Computed values

Ti2P2O9 (No. 14) (-0.8% uniaxial strain parallel to [010]) was studied in HSE, where its theoretical band gap equals 4.83 eV.
B5Al3N4As4 (No. 160) was studied in PET-OMAD-S (machine-learned potential), where its atomic volume equals 11.8 Å3/atom.